According to r2SCAN + spin-orbit coupling, ZnGa2Se3S in #1 has a VB split-off energy of 0.32 eV, a valence-band spin splitting Δ_v of 0.00 meV, a valence-band spin-splitting strength α_v of 0.11 eV Å, a conduction-band spin splitting of 0.00 meV and a spin-splitting parameter α of the conduction band of 0.13 eV Å.
According to r²SCAN, SrNbTeO6 in #163 has an interband ε_2 at 3 eV of 0.03 and an interband ε_2 at 5 eV of 2.6.
According to r²SCAN, Ba2AgAu4Sn3 in #115 has a number of electrons in occupied 5p states per Ba atom of 6.0, a Ba 5p-band center vs. E_F (occupied states) of -13.71 eV, a number of electrons in occupied 4d states per Ag atom of 9.9, an Ag 4d-band center vs. E_F (occupied states) of -4.54 eV, a number of electrons in occupied 5d states per Au atom of 9.7 and an Au 5d-band center vs. E_F (occupied states) of -4.71 eV.
At the HSE level, Rb2Ag3Cl5 in C2/m shows a computed energy gap of 3.34 eV.
According to r²SCAN, Ta5GaGe2 in #140 has a number of electrons in occupied 4s states per Ge atom of 1.2, a Ge 4s-band center vs. E_F (occupied states) of -10.15 eV, a number of electrons in occupied 4p states per Ge atom of 2.9 and a Ge 4p-band center vs. E_F (occupied states) of -4.33 eV.
According to r²SCAN, Rh3Ir5 in #123 (remark: metallic, and in good metals electrons carry most of the heat) has a B/G of 1.63, a longitudinal sound velocity v_L of 5.75 km/s, a transverse sound velocity of 3.34 km/s, a v_m of 3.70 km/s, a θ_Debye of 457 K and a minimum phonon thermal conductivity of 1.2 W/(m K).
According to r²SCAN, Mg5Al2 in C2/m has an interband ε_2 at 3 eV of 4.2 and an interband ε_2 at 5 eV of 0.86.
At the r2SCAN+U level, FrBa2Ni2F9 in R3m shows an average electron effective mass of 12.00 m_0.
At the r2SCAN+rVV10 shifted to the HSE06 gap level, C32H28F6N8O4Zn in #2 shows a n_∞ of 1.68, an optical dielectric constant of 2.84, an index of refraction n for 589 nm light of 1.71, a Δn (long-wavelength limit) of 0.083, a refractive-index anisotropy at 589 nm of 0.093 and a V_d of 32.
According to r²SCAN, Sr3Pd2Ag7 in #166 has an interband ε_2 at 3 eV of 6.1 and an interband ε_2 at 5 eV of 3.2.
At the r2SCAN+rVV10 level, C14H12Cl6Si2 in P-1 shows an electron DOS effective mass of 3.2 m_0, an effective density of states for electrons at T = 300 K of 1.4e+20 per cm³, a CB1–CB2 separation of 0.10 eV, a valence-band hole effective mass of 7.7 m_0, a m_dh* of 8.9 m_0 and a N_V (300 K) of 6.7e+20 per cm³.
According to r²SCAN, Ti12CoGa3 in #25 has a number of electrons in occupied 4p states per Ga atom of 2.8 and a Ga 4p-band center vs. E_F (occupied states) of -2.58 eV.
At the r2SCAN+rVV10 level, RbMgZnCl5 in C2/c shows a d_NN(Zn–Cl) of 2.26 Å, a d_NN(Mg–Cl) of 2.39 Å and a d_NN(Rb–Cl) of 3.17 Å.
According to r2SCAN+rVV10, C20H16ClNO in P-1 has an E_hull of 218 meV/atom, an atomization energy per atom of 5.20 eV per atom and a mass density of 1.47 g/cc.
According to r²SCAN, CuBSeS in I212121 has an elastic stiffness constant C11 of 159 GPa, an elastic stiffness constant C12 of 77.7 GPa, an elastic stiffness constant C13 of 81.0 GPa, an elastic stiffness constant C22 of 171 GPa, an elastic stiffness constant C23 of 86.9 GPa and an elastic stiffness constant C33 of 157 GPa.
At the r2SCAN+rVV10 level, Ba5S4I in C2/m shows an atomic volume of 34.0 A^3/atom.
At the r²SCAN level, L12 YbIn3 shows an average net Bader charge per Yb atom of 1.26 e and an average net Bader charge per In atom of -0.42 e.
According to r²SCAN, Ca2Ag3In2 in C2/m has a mean Bader atomic volume of calcium of 15.5 Å3, a mean Bader atomic volume of silver of 25.9 Å3 and a mean Bader atomic volume of indium of 29.9 Å3.
According to r2SCAN+rVV10, Ag2SbF8 in C2/m has an elastic stiffness constant C11 of 95.2 GPa, an elastic stiffness constant C12 of 21.1 GPa, an elastic stiffness constant C13 of 53.8 GPa, an elastic stiffness constant C22 of 75.8 GPa, an elastic stiffness constant C23 of 13.8 GPa and an elastic stiffness constant C33 of 116 GPa.
At the r²SCAN level, ScZrB4 in P6/mmm shows a G of 223 GPa, a Young's modulus (Y) of 498 GPa, a Poisson's ratio ν of 0.12, a mass density of 4.88 g/cc, a bulk modulus of 217 GPa and an A_U of 0.11.
According to r2SCAN+rVV10, Ba4ZnBi4 in P42/nmc has a number of electrons in occupied 6p states per Bi atom of 4.6 and a Bi 6p-band center vs. E_F (occupied states) of -0.94 eV.
According to r²SCAN, BaRhZnIn2 in #123 has an unscreened plasma energy of the conduction electrons of 3.26 eV, a first (lowest) plasmon energy of 11.30 eV, a solar energy absorption of an opaque layer of 52 %, a visible light transmittance of a 10 nm film of 22 %, a hyperbolic bandwidth of 0.00 eV and a mean imaginary dielectric constant ε₂ due to interband transitions at wavelengths of 800 to 2500 nm of 11.
According to r2SCAN+rVV10, C32H32CuN2O10 in #2 has an elastic stiffness constant C24 of 1.2 GPa, an elastic stiffness constant C25 of -2.6 GPa, an elastic stiffness constant C26 of 25.6 GPa, an elastic stiffness constant C34 of -0.8 GPa, an elastic stiffness constant C35 of 1.1 GPa and an elastic stiffness constant C36 of -2.1 GPa.
According to r2SCAN+rVV10 shifted to the HSE06 gap, Na3PaGe2Se6 in #12 has a n_∞ of 2.81, an optical dielectric constant of 7.89, an index of refraction n for 589 nm light of 3.17, a Δn (long-wavelength limit) of 0.401, a refractive-index anisotropy at 589 nm of 0.625 and a photon energy at which the direct absorption coefficient reaches 1 μm⁻¹ of 2.34 eV.
At the HSE level, NiZr2Te4 in #8 shows a computed energy gap of 0.00 eV.
According to r2SCAN+rVV10, Rb3Ca2Cl7 in #139 has a d_NN(Ca–Cl) of 2.66 Å and a d_NN(Rb–Cl) of 3.19 Å.
At the r2SCAN+rVV10 level, LiTlPaCl6 in #163 shows a saturation magnetization of 0.043 T.
According to r2SCAN+U, RaCuFeF7 in #5 has an atomic volume of 13.7 A^3/atom.
At the r²SCAN level, BiIn2MoO8 in #65 shows a ratio of absorption cross-section to particle volume for a small sphere suspended in water at wavelengths of 400 to 700 nm of 6.0 μm²/μm³ and a ratio of absorption cross-section to particle volume for a small sphere suspended in water at wavelengths of 700 to 1350 nm of 13 μm²/μm³.
At the HSE level, Ca2CrTaO6 in #11 shows a largest sphere-integrated Cr moment magnitude of 2.44 μB.
According to r2SCAN+rVV10, C in #69 has an average net Bader charge per C atom of 0.00 e.
At the HSE level, CaMnInBr5 in #15 shows a computed energy gap of 4.09 eV.